We ran Boltzmann equation in PET-MAD, on a structure that the potential relaxed and DFT didn't on CoGaO3 (C2/m) (temperature: 300) and found that its orientationally averaged κ_ph at T = 300 K from the BTE with MLIP force constants is 41.84 W m⁻¹ K⁻¹, its largest principal value of the lattice thermal conductivity tensor at 300 K (machine learning interatomic potential, phonon BTE) is 65.76 W m⁻¹ K⁻¹, its MLIP-BTE phonon thermal conductivity at 300 K, minimised over all directions is 25.02 W m⁻¹ K⁻¹, its MLIP-based Boltzmann-transport lattice thermal conductivity anisotropy (highest/lowest direction) at 300 K is 2.63, its average lattice thermal conductivity without isotope scattering at 300 K from the Boltzmann transport equation with a machine-learned interatomic potential is 42.61 W m⁻¹ K⁻¹ and its mean relative phonon linewidth at 300 K (BTE, machine-learning potential) is 0.55 %.
We ran Boltzmann equation in PET-MAD, on a structure that the potential relaxed and DFT didn't on Ba2CaBi2 (Pnma) (temperature: 300) and found that its orientationally averaged κ_ph at T = 300 K from the BTE with MLIP force constants is 0.49 W m⁻¹ K⁻¹, its largest principal value of the lattice thermal conductivity tensor at 300 K (machine learning interatomic potential, phonon BTE) is 0.62 W m⁻¹ K⁻¹, its MLIP-BTE phonon thermal conductivity at 300 K, minimised over all directions is 0.38 W m⁻¹ K⁻¹, its MLIP-based Boltzmann-transport lattice thermal conductivity anisotropy (highest/lowest direction) at 300 K is 1.64, its average lattice thermal conductivity without isotope scattering at 300 K from the Boltzmann transport equation with a machine-learned interatomic potential is 0.50 W m⁻¹ K⁻¹ and its mean relative phonon linewidth at 300 K (BTE, machine-learning potential) is 3.10 %.
When vanadium(III) oxyfluoride (VOF) (Pnma) (temperature: 300) is calculated with Boltzmann equation in PET-OMat, on a structure that the potential relaxed and DFT didn't, the orientationally averaged κ_ph at T = 300 K from the BTE with MLIP force constants is 9.49 W m⁻¹ K⁻¹, the largest principal value of the lattice thermal conductivity tensor at 300 K (machine learning interatomic potential, phonon BTE) is 16.71 W m⁻¹ K⁻¹, the MLIP-BTE phonon thermal conductivity at 300 K, minimised over all directions is 5.72 W m⁻¹ K⁻¹, the MLIP-based Boltzmann-transport lattice thermal conductivity anisotropy (highest/lowest direction) at 300 K is 2.92, the average lattice thermal conductivity without isotope scattering at 300 K from the Boltzmann transport equation with a machine-learned interatomic potential is 9.49 W m⁻¹ K⁻¹ and the mean relative phonon linewidth at 300 K (BTE, machine-learning potential) is 1.61 %.
We ran Boltzmann equation in PET-OMat, on a structure that the potential relaxed and DFT didn't on magnesium chromite (MgCr2O4) (Fd-3m) (temperature: 300) (remark: without scattering by spins) and found that its orientationally averaged κ_ph at T = 300 K from the BTE with MLIP force constants is 51.43 W m⁻¹ K⁻¹, its largest principal value of the lattice thermal conductivity tensor at 300 K (machine learning interatomic potential, phonon BTE) is 51.43 W m⁻¹ K⁻¹, its MLIP-BTE phonon thermal conductivity at 300 K, minimised over all directions is 51.43 W m⁻¹ K⁻¹, its MLIP-based Boltzmann-transport lattice thermal conductivity anisotropy (highest/lowest direction) at 300 K is 1.00, its average lattice thermal conductivity without isotope scattering at 300 K from the Boltzmann transport equation with a machine-learned interatomic potential is 52.52 W m⁻¹ K⁻¹ and its lattice thermal conductivity κ_a at 300 K (Boltzmann transport, ML potential) is 51.43 W m⁻¹ K⁻¹.
We ran Boltzmann equation in PET-MAD, on a structure that the potential relaxed and DFT didn't on Pb3Cu2O4 (P42/nnm) (temperature: 300) and found that its orientationally averaged κ_ph at T = 300 K from the BTE with MLIP force constants is 1.25 W m⁻¹ K⁻¹, its largest principal value of the lattice thermal conductivity tensor at 300 K (machine learning interatomic potential, phonon BTE) is 1.25 W m⁻¹ K⁻¹, its MLIP-BTE phonon thermal conductivity at 300 K, minimised over all directions is 1.24 W m⁻¹ K⁻¹, its MLIP-based Boltzmann-transport lattice thermal conductivity anisotropy (highest/lowest direction) at 300 K is 1.01, its average lattice thermal conductivity without isotope scattering at 300 K from the Boltzmann transport equation with a machine-learned interatomic potential is 1.25 W m⁻¹ K⁻¹ and its mean relative phonon linewidth at 300 K (BTE, machine-learning potential) is 3.92 %.
We ran Boltzmann equation in PET-MAD, on a structure that the potential relaxed and DFT didn't on Y2TiO5 (Pnma) (temperature: 300) and found that its orientationally averaged κ_ph at T = 300 K from the BTE with MLIP force constants is 6.75 W m⁻¹ K⁻¹, its largest principal value of the lattice thermal conductivity tensor at 300 K (machine learning interatomic potential, phonon BTE) is 9.92 W m⁻¹ K⁻¹, its MLIP-BTE phonon thermal conductivity at 300 K, minimised over all directions is 4.19 W m⁻¹ K⁻¹, its MLIP-based Boltzmann-transport lattice thermal conductivity anisotropy (highest/lowest direction) at 300 K is 2.37, its average lattice thermal conductivity without isotope scattering at 300 K from the Boltzmann transport equation with a machine-learned interatomic potential is 6.75 W m⁻¹ K⁻¹ and its mean relative phonon linewidth at 300 K (BTE, machine-learning potential) is 2.00 %.
When NaSnP (P63mc) (temperature: 300) is calculated with Boltzmann equation in PET-MAD, on a structure that the potential relaxed and DFT didn't, the orientationally averaged κ_ph at T = 300 K from the BTE with MLIP force constants is 5.26 W m⁻¹ K⁻¹, the largest principal value of the lattice thermal conductivity tensor at 300 K (machine learning interatomic potential, phonon BTE) is 6.80 W m⁻¹ K⁻¹, the MLIP-BTE phonon thermal conductivity at 300 K, minimised over all directions is 2.19 W m⁻¹ K⁻¹, the MLIP-based Boltzmann-transport lattice thermal conductivity anisotropy (highest/lowest direction) at 300 K is 3.10, the average lattice thermal conductivity without isotope scattering at 300 K from the Boltzmann transport equation with a machine-learned interatomic potential is 5.58 W m⁻¹ K⁻¹ and the mean relative phonon linewidth at 300 K (BTE, machine-learning potential) is 2.80 %.
When V2BF7 (P-3) (temperature: 300) is calculated with Boltzmann equation in PET-OMat, on a structure that the potential relaxed and DFT didn't, the orientationally averaged κ_ph at T = 300 K from the BTE with MLIP force constants is 1.88 W m⁻¹ K⁻¹, the largest principal value of the lattice thermal conductivity tensor at 300 K (machine learning interatomic potential, phonon BTE) is 2.52 W m⁻¹ K⁻¹, the average lattice thermal conductivity without isotope scattering at 300 K from the Boltzmann transport equation with a machine-learned interatomic potential is 1.90 W m⁻¹ K⁻¹, the mean relative phonon linewidth at 300 K (BTE, machine-learning potential) is 4.90 %, the wave-like tunneling fraction of κ_L at 300 K from the Boltzmann transport equation with a machine learning potential is 18.47 % and the fraction of the scattering of heat-carrying phonons arising from four-phonon (4ph) processes at 300 K in a Boltzmann transport calculation with a machine learning interatomic potential (MLIP) is 28.4 %.
When ZrSnO4 (P2/m) (temperature: 300, grain: 20) is calculated with Boltzmann equation in PET-MAD, on a structure that the potential relaxed and DFT didn't, the orientationally averaged κ_ph at T = 300 K from the BTE with MLIP force constants is 19.06 W m⁻¹ K⁻¹, the largest principal value of the lattice thermal conductivity tensor at 300 K (machine learning interatomic potential, phonon BTE) is 22.88 W m⁻¹ K⁻¹, the MLIP-BTE phonon thermal conductivity at 300 K, minimised over all directions is 15.92 W m⁻¹ K⁻¹, the MLIP-based Boltzmann-transport lattice thermal conductivity anisotropy (highest/lowest direction) at 300 K is 1.44, the average lattice thermal conductivity without isotope scattering at 300 K from the Boltzmann transport equation with a machine-learned interatomic potential is 19.52 W m⁻¹ K⁻¹ and the mean relative phonon linewidth at 300 K (BTE, machine-learning potential) is 1.42 %.
We ran Boltzmann equation in PET-MAD, on a structure that the potential relaxed and DFT didn't on MgTiSb2O8 (Cmm2) (temperature: 300, grain: 20) and found that its orientationally averaged κ_ph at T = 300 K from the BTE with MLIP force constants is 19.26 W m⁻¹ K⁻¹, its largest principal value of the lattice thermal conductivity tensor at 300 K (machine learning interatomic potential, phonon BTE) is 22.65 W m⁻¹ K⁻¹, its MLIP-BTE phonon thermal conductivity at 300 K, minimised over all directions is 14.37 W m⁻¹ K⁻¹, its MLIP-based Boltzmann-transport lattice thermal conductivity anisotropy (highest/lowest direction) at 300 K is 1.58, its average lattice thermal conductivity without isotope scattering at 300 K from the Boltzmann transport equation with a machine-learned interatomic potential is 19.47 W m⁻¹ K⁻¹ and its mean relative phonon linewidth at 300 K (BTE, machine-learning potential) is 1.09 %.
We ran Boltzmann equation in PET-MAD, on a structure that the potential relaxed and DFT didn't on Pb2SnO6 (P42/mnm) (temperature: 300, grain: 50) and found that its orientationally averaged κ_ph at T = 300 K from the BTE with MLIP force constants is 13.43 W m⁻¹ K⁻¹, its largest principal value of the lattice thermal conductivity tensor at 300 K (machine learning interatomic potential, phonon BTE) is 13.93 W m⁻¹ K⁻¹, its MLIP-BTE phonon thermal conductivity at 300 K, minimised over all directions is 12.42 W m⁻¹ K⁻¹, its MLIP-based Boltzmann-transport lattice thermal conductivity anisotropy (highest/lowest direction) at 300 K is 1.12, its average lattice thermal conductivity without isotope scattering at 300 K from the Boltzmann transport equation with a machine-learned interatomic potential is 13.52 W m⁻¹ K⁻¹ and its mean relative phonon linewidth at 300 K (BTE, machine-learning potential) is 1.36 %.
We ran Boltzmann equation in PET-MAD, on a structure that the potential relaxed and DFT didn't on GaSi4C4N (R3m) (temperature: 300) and found that its orientationally averaged κ_ph at T = 300 K from the BTE with MLIP force constants is 158.43 W m⁻¹ K⁻¹, its largest principal value of the lattice thermal conductivity tensor at 300 K (machine learning interatomic potential, phonon BTE) is 199.40 W m⁻¹ K⁻¹, its MLIP-BTE phonon thermal conductivity at 300 K, minimised over all directions is 76.47 W m⁻¹ K⁻¹, its MLIP-based Boltzmann-transport lattice thermal conductivity anisotropy (highest/lowest direction) at 300 K is 2.61, its average lattice thermal conductivity without isotope scattering at 300 K from the Boltzmann transport equation with a machine-learned interatomic potential is 174.18 W m⁻¹ K⁻¹ and its mean relative phonon linewidth at 300 K (BTE, machine-learning potential) is 0.20 %.
We ran Boltzmann equation in PET-MAD, on a structure that the potential relaxed and DFT didn't on YScTe2Se2 (C2/c) (temperature: 300) and found that its orientationally averaged κ_ph at T = 300 K from the BTE with MLIP force constants is 0.79 W m⁻¹ K⁻¹, its largest principal value of the lattice thermal conductivity tensor at 300 K (machine learning interatomic potential, phonon BTE) is 1.04 W m⁻¹ K⁻¹, its MLIP-BTE phonon thermal conductivity at 300 K, minimised over all directions is 0.59 W m⁻¹ K⁻¹, its MLIP-based Boltzmann-transport lattice thermal conductivity anisotropy (highest/lowest direction) at 300 K is 1.76, its average lattice thermal conductivity without isotope scattering at 300 K from the Boltzmann transport equation with a machine-learned interatomic potential is 0.80 W m⁻¹ K⁻¹ and its mean relative phonon linewidth at 300 K (BTE, machine-learning potential) is 4.51 %.
We ran Boltzmann equation in PET-OMat, on a structure that the potential relaxed and DFT didn't on La2Cu2O5 (P42/m) (temperature: 300) (remark: without scattering by spins) and found that its orientationally averaged κ_ph at T = 300 K from the BTE with MLIP force constants is 4.24 W m⁻¹ K⁻¹, its largest principal value of the lattice thermal conductivity tensor at 300 K (machine learning interatomic potential, phonon BTE) is 4.56 W m⁻¹ K⁻¹, its MLIP-BTE phonon thermal conductivity at 300 K, minimised over all directions is 4.08 W m⁻¹ K⁻¹, its MLIP-based Boltzmann-transport lattice thermal conductivity anisotropy (highest/lowest direction) at 300 K is 1.12, its average lattice thermal conductivity without isotope scattering at 300 K from the Boltzmann transport equation with a machine-learned interatomic potential is 4.24 W m⁻¹ K⁻¹ and its lattice thermal conductivity κ_a at 300 K (Boltzmann transport, ML potential) is 4.08 W m⁻¹ K⁻¹.
We ran Boltzmann equation in PET-MAD, on a structure that the potential relaxed and DFT didn't on Ag3Ga3Te2O12 (Ia-3d) (temperature: 300) and found that its orientationally averaged κ_ph at T = 300 K from the BTE with MLIP force constants is 2.60 W m⁻¹ K⁻¹, its largest principal value of the lattice thermal conductivity tensor at 300 K (machine learning interatomic potential, phonon BTE) is 2.60 W m⁻¹ K⁻¹, its MLIP-BTE phonon thermal conductivity at 300 K, minimised over all directions is 2.60 W m⁻¹ K⁻¹, its MLIP-based Boltzmann-transport lattice thermal conductivity anisotropy (highest/lowest direction) at 300 K is 1.00, its average lattice thermal conductivity without isotope scattering at 300 K from the Boltzmann transport equation with a machine-learned interatomic potential is 2.61 W m⁻¹ K⁻¹ and its mean relative phonon linewidth at 300 K (BTE, machine-learning potential) is 2.80 %.
When TlCuO (I41/a) (temperature: 300) is calculated with Boltzmann equation in PET-MAD, on a structure that the potential relaxed and DFT didn't, the orientationally averaged κ_ph at T = 300 K from the BTE with MLIP force constants is 0.47 W m⁻¹ K⁻¹, the average lattice thermal conductivity without isotope scattering at 300 K from the Boltzmann transport equation with a machine-learned interatomic potential is 0.47 W m⁻¹ K⁻¹, the mean relative phonon linewidth at 300 K (BTE, machine-learning potential) is 6.46 %, the wave-like tunneling fraction of κ_L at 300 K from the Boltzmann transport equation with a machine learning potential is 37.87 %, the fraction of the scattering of heat-carrying phonons arising from four-phonon (4ph) processes at 300 K in a Boltzmann transport calculation with a machine learning interatomic potential (MLIP) is 24.4 % and the phonon mean free path at which the normalized cumulative κ_L reaches 0.5 (BTE with an MLFF, T = 300 K) is 4.9 nm.
When BeCl2 (Pmc21) (temperature: 300) is calculated with Boltzmann equation in PET-MAD, on a structure that the potential relaxed and DFT didn't, the orientationally averaged κ_ph at T = 300 K from the BTE with MLIP force constants is 9.39 W m⁻¹ K⁻¹, the largest principal value of the lattice thermal conductivity tensor at 300 K (machine learning interatomic potential, phonon BTE) is 20.00 W m⁻¹ K⁻¹, the MLIP-BTE phonon thermal conductivity at 300 K, minimised over all directions is 0.54 W m⁻¹ K⁻¹, the MLIP-based Boltzmann-transport lattice thermal conductivity anisotropy (highest/lowest direction) at 300 K is 37.36, the average lattice thermal conductivity without isotope scattering at 300 K from the Boltzmann transport equation with a machine-learned interatomic potential is 9.91 W m⁻¹ K⁻¹ and the mean relative phonon linewidth at 300 K (BTE, machine-learning potential) is 1.10 %.
When ZnWN2 (P63mc) (temperature: 300) is calculated with Boltzmann equation in PET-MAD, on a structure that the potential relaxed and DFT didn't, the orientationally averaged κ_ph at T = 300 K from the BTE with MLIP force constants is 40.93 W m⁻¹ K⁻¹, the largest principal value of the lattice thermal conductivity tensor at 300 K (machine learning interatomic potential, phonon BTE) is 53.05 W m⁻¹ K⁻¹, the MLIP-BTE phonon thermal conductivity at 300 K, minimised over all directions is 16.69 W m⁻¹ K⁻¹, the MLIP-based Boltzmann-transport lattice thermal conductivity anisotropy (highest/lowest direction) at 300 K is 3.18, the average lattice thermal conductivity without isotope scattering at 300 K from the Boltzmann transport equation with a machine-learned interatomic potential is 44.06 W m⁻¹ K⁻¹ and the mean relative phonon linewidth at 300 K (BTE, machine-learning potential) is 0.72 %.
When ZnGa2GeN4 (I-42m) (temperature: 300) is calculated with Boltzmann equation in PET-MAD, on a structure that the potential relaxed and DFT didn't, the orientationally averaged κ_ph at T = 300 K from the BTE with MLIP force constants is 90.53 W m⁻¹ K⁻¹, the largest principal value of the lattice thermal conductivity tensor at 300 K (machine learning interatomic potential, phonon BTE) is 91.82 W m⁻¹ K⁻¹, the MLIP-BTE phonon thermal conductivity at 300 K, minimised over all directions is 89.89 W m⁻¹ K⁻¹, the MLIP-based Boltzmann-transport lattice thermal conductivity anisotropy (highest/lowest direction) at 300 K is 1.02, the average lattice thermal conductivity without isotope scattering at 300 K from the Boltzmann transport equation with a machine-learned interatomic potential is 101.35 W m⁻¹ K⁻¹ and the mean relative phonon linewidth at 300 K (BTE, machine-learning potential) is 0.39 %.
When AuGaSe2 (Ibam) (temperature: 300) is calculated with Boltzmann equation in PET-MAD, on a structure that the potential relaxed and DFT didn't, the orientationally averaged κ_ph at T = 300 K from the BTE with MLIP force constants is 3.36 W m⁻¹ K⁻¹, the largest principal value of the lattice thermal conductivity tensor at 300 K (machine learning interatomic potential, phonon BTE) is 4.81 W m⁻¹ K⁻¹, the MLIP-BTE phonon thermal conductivity at 300 K, minimised over all directions is 0.51 W m⁻¹ K⁻¹, the MLIP-based Boltzmann-transport lattice thermal conductivity anisotropy (highest/lowest direction) at 300 K is 9.48, the average lattice thermal conductivity without isotope scattering at 300 K from the Boltzmann transport equation with a machine-learned interatomic potential is 3.41 W m⁻¹ K⁻¹ and the mean relative phonon linewidth at 300 K (BTE, machine-learning potential) is 1.77 %.
We ran Boltzmann equation in PET-MAD, on a structure that the potential relaxed and DFT didn't on Ag2HgSiTe4 (I-42m) (temperature: 300) and found that its orientationally averaged κ_ph at T = 300 K from the BTE with MLIP force constants is 0.85 W m⁻¹ K⁻¹, its largest principal value of the lattice thermal conductivity tensor at 300 K (machine learning interatomic potential, phonon BTE) is 0.91 W m⁻¹ K⁻¹, its MLIP-BTE phonon thermal conductivity at 300 K, minimised over all directions is 0.82 W m⁻¹ K⁻¹, its MLIP-based Boltzmann-transport lattice thermal conductivity anisotropy (highest/lowest direction) at 300 K is 1.12, its average lattice thermal conductivity without isotope scattering at 300 K from the Boltzmann transport equation with a machine-learned interatomic potential is 0.86 W m⁻¹ K⁻¹ and its mean relative phonon linewidth at 300 K (BTE, machine-learning potential) is 5.01 %.
When CdSbAs (I212121) (temperature: 300) is calculated with Boltzmann equation in PET-MAD, on a structure that the potential relaxed and DFT didn't, the orientationally averaged κ_ph at T = 300 K from the BTE with MLIP force constants is 2.43 W m⁻¹ K⁻¹, the largest principal value of the lattice thermal conductivity tensor at 300 K (machine learning interatomic potential, phonon BTE) is 3.30 W m⁻¹ K⁻¹, the MLIP-BTE phonon thermal conductivity at 300 K, minimised over all directions is 1.94 W m⁻¹ K⁻¹, the MLIP-based Boltzmann-transport lattice thermal conductivity anisotropy (highest/lowest direction) at 300 K is 1.70, the average lattice thermal conductivity without isotope scattering at 300 K from the Boltzmann transport equation with a machine-learned interatomic potential is 2.44 W m⁻¹ K⁻¹ and the mean relative phonon linewidth at 300 K (BTE, machine-learning potential) is 2.31 %.
When Zn4W4Mo3N14 (P-6m2) (temperature: 300) is calculated with Boltzmann equation in PET-MAD, on a structure that the potential relaxed and DFT didn't, the orientationally averaged κ_ph at T = 300 K from the BTE with MLIP force constants is 27.56 W m⁻¹ K⁻¹, the average lattice thermal conductivity without isotope scattering at 300 K from the Boltzmann transport equation with a machine-learned interatomic potential is 34.04 W m⁻¹ K⁻¹, the mean relative phonon linewidth at 300 K (BTE, machine-learning potential) is 0.63 %, the wave-like tunneling fraction of κ_L at 300 K from the Boltzmann transport equation with a machine learning potential is 1.09 %, the fraction of the scattering of heat-carrying phonons arising from four-phonon (4ph) processes at 300 K in a Boltzmann transport calculation with a machine learning interatomic potential (MLIP) is 11.6 % and the phonon mean free path at which the normalized cumulative κ_L reaches 0.5 (BTE with an MLFF, T = 300 K) is 35.3 nm.
When Be3PdTe2Se2 (P42/mmc) (temperature: 300) is calculated with Boltzmann equation in PET-MAD, on a structure that the potential relaxed and DFT didn't, the orientationally averaged κ_ph at T = 300 K from the BTE with MLIP force constants is 14.38 W m⁻¹ K⁻¹, the largest principal value of the lattice thermal conductivity tensor at 300 K (machine learning interatomic potential, phonon BTE) is 19.04 W m⁻¹ K⁻¹, the MLIP-BTE phonon thermal conductivity at 300 K, minimised over all directions is 5.08 W m⁻¹ K⁻¹, the MLIP-based Boltzmann-transport lattice thermal conductivity anisotropy (highest/lowest direction) at 300 K is 3.75, the average lattice thermal conductivity without isotope scattering at 300 K from the Boltzmann transport equation with a machine-learned interatomic potential is 16.47 W m⁻¹ K⁻¹ and the mean relative phonon linewidth at 300 K (BTE, machine-learning potential) is 0.87 %.
When CuZn2GaTe4 (I-42m) (temperature: 300) is calculated with Boltzmann equation in PET-MAD, on a structure that the potential relaxed and DFT didn't, the orientationally averaged κ_ph at T = 300 K from the BTE with MLIP force constants is 12.90 W m⁻¹ K⁻¹, the largest principal value of the lattice thermal conductivity tensor at 300 K (machine learning interatomic potential, phonon BTE) is 12.99 W m⁻¹ K⁻¹, the MLIP-BTE phonon thermal conductivity at 300 K, minimised over all directions is 12.85 W m⁻¹ K⁻¹, the MLIP-based Boltzmann-transport lattice thermal conductivity anisotropy (highest/lowest direction) at 300 K is 1.01, the average lattice thermal conductivity without isotope scattering at 300 K from the Boltzmann transport equation with a machine-learned interatomic potential is 13.26 W m⁻¹ K⁻¹ and the mean relative phonon linewidth at 300 K (BTE, machine-learning potential) is 1.00 %.
We ran Boltzmann equation in PET-MAD, on a structure that the potential relaxed and DFT didn't on strontium orthogermanate (Sr2GeO4) (P21/c) (temperature: 300) and found that its orientationally averaged κ_ph at T = 300 K from the BTE with MLIP force constants is 2.03 W m⁻¹ K⁻¹, its largest principal value of the lattice thermal conductivity tensor at 300 K (machine learning interatomic potential, phonon BTE) is 2.56 W m⁻¹ K⁻¹, its MLIP-BTE phonon thermal conductivity at 300 K, minimised over all directions is 1.60 W m⁻¹ K⁻¹, its MLIP-based Boltzmann-transport lattice thermal conductivity anisotropy (highest/lowest direction) at 300 K is 1.60, its average lattice thermal conductivity without isotope scattering at 300 K from the Boltzmann transport equation with a machine-learned interatomic potential is 2.03 W m⁻¹ K⁻¹ and its mean relative phonon linewidth at 300 K (BTE, machine-learning potential) is 3.20 %.
We ran Boltzmann equation in PET-MAD, on a structure that the potential relaxed and DFT didn't on K4Ag2InAlAs4 (C2/m) (temperature: 300) and found that its orientationally averaged κ_ph at T = 300 K from the BTE with MLIP force constants is 0.63 W m⁻¹ K⁻¹, its largest principal value of the lattice thermal conductivity tensor at 300 K (machine learning interatomic potential, phonon BTE) is 0.87 W m⁻¹ K⁻¹, its MLIP-BTE phonon thermal conductivity at 300 K, minimised over all directions is 0.49 W m⁻¹ K⁻¹, its MLIP-based Boltzmann-transport lattice thermal conductivity anisotropy (highest/lowest direction) at 300 K is 1.76, its average lattice thermal conductivity without isotope scattering at 300 K from the Boltzmann transport equation with a machine-learned interatomic potential is 0.63 W m⁻¹ K⁻¹ and its mean relative phonon linewidth at 300 K (BTE, machine-learning potential) is 6.60 %.
When Cs4Mg3Br4Cl6 (Cmce) (temperature: 300) is calculated with Boltzmann equation in PET-MAD, on a structure that the potential relaxed and DFT didn't, the orientationally averaged κ_ph at T = 300 K from the BTE with MLIP force constants is 0.36 W m⁻¹ K⁻¹, the largest principal value of the lattice thermal conductivity tensor at 300 K (machine learning interatomic potential, phonon BTE) is 0.46 W m⁻¹ K⁻¹, the MLIP-BTE phonon thermal conductivity at 300 K, minimised over all directions is 0.24 W m⁻¹ K⁻¹, the MLIP-based Boltzmann-transport lattice thermal conductivity anisotropy (highest/lowest direction) at 300 K is 1.91, the average lattice thermal conductivity without isotope scattering at 300 K from the Boltzmann transport equation with a machine-learned interatomic potential is 0.36 W m⁻¹ K⁻¹ and the mean relative phonon linewidth at 300 K (BTE, machine-learning potential) is 7.61 %.
When Cu2BeO3 (I-4m2) (temperature: 300) is calculated with Boltzmann equation in PET-OMat, on a structure that the potential relaxed and DFT didn't, the orientationally averaged κ_ph at T = 300 K from the BTE with MLIP force constants is 29.47 W m⁻¹ K⁻¹, the largest principal value of the lattice thermal conductivity tensor at 300 K (machine learning interatomic potential, phonon BTE) is 33.62 W m⁻¹ K⁻¹, the MLIP-BTE phonon thermal conductivity at 300 K, minimised over all directions is 21.16 W m⁻¹ K⁻¹, the MLIP-based Boltzmann-transport lattice thermal conductivity anisotropy (highest/lowest direction) at 300 K is 1.59, the average lattice thermal conductivity without isotope scattering at 300 K from the Boltzmann transport equation with a machine-learned interatomic potential is 30.13 W m⁻¹ K⁻¹ and the mean relative phonon linewidth at 300 K (BTE, machine-learning potential) is 0.90 %.
When MgCdS2 (Pmc21) (temperature: 300) is calculated with Boltzmann equation in PET-MAD, on a structure that the potential relaxed and DFT didn't, the orientationally averaged κ_ph at T = 300 K from the BTE with MLIP force constants is 7.02 W m⁻¹ K⁻¹, the largest principal value of the lattice thermal conductivity tensor at 300 K (machine learning interatomic potential, phonon BTE) is 9.27 W m⁻¹ K⁻¹, the MLIP-BTE phonon thermal conductivity at 300 K, minimised over all directions is 3.70 W m⁻¹ K⁻¹, the MLIP-based Boltzmann-transport lattice thermal conductivity anisotropy (highest/lowest direction) at 300 K is 2.51, the average lattice thermal conductivity without isotope scattering at 300 K from the Boltzmann transport equation with a machine-learned interatomic potential is 7.28 W m⁻¹ K⁻¹ and the mean relative phonon linewidth at 300 K (BTE, machine-learning potential) is 1.01 %.
When magnesium hydride (MgH2) (P-3m1) (temperature: 300) is calculated with Boltzmann equation in PET-MAD, on a structure that the potential relaxed and DFT didn't, the orientationally averaged κ_ph at T = 300 K from the BTE with MLIP force constants is 15.82 W m⁻¹ K⁻¹, the largest principal value of the lattice thermal conductivity tensor at 300 K (machine learning interatomic potential, phonon BTE) is 22.77 W m⁻¹ K⁻¹, the MLIP-BTE phonon thermal conductivity at 300 K, minimised over all directions is 1.93 W m⁻¹ K⁻¹, the MLIP-based Boltzmann-transport lattice thermal conductivity anisotropy (highest/lowest direction) at 300 K is 11.81, the average lattice thermal conductivity without isotope scattering at 300 K from the Boltzmann transport equation with a machine-learned interatomic potential is 16.39 W m⁻¹ K⁻¹ and the mean relative phonon linewidth at 300 K (BTE, machine-learning potential) is 5.30 %.
We ran Boltzmann equation in PET-MAD, on a structure that the potential relaxed and DFT didn't on LuAsO4 (I41/amd) (temperature: 300) and found that its orientationally averaged κ_ph at T = 300 K from the BTE with MLIP force constants is 9.48 W m⁻¹ K⁻¹, its largest principal value of the lattice thermal conductivity tensor at 300 K (machine learning interatomic potential, phonon BTE) is 12.11 W m⁻¹ K⁻¹, its MLIP-BTE phonon thermal conductivity at 300 K, minimised over all directions is 8.17 W m⁻¹ K⁻¹, its MLIP-based Boltzmann-transport lattice thermal conductivity anisotropy (highest/lowest direction) at 300 K is 1.48, its average lattice thermal conductivity without isotope scattering at 300 K from the Boltzmann transport equation with a machine-learned interatomic potential is 9.50 W m⁻¹ K⁻¹ and its mean relative phonon linewidth at 300 K (BTE, machine-learning potential) is 1.44 %.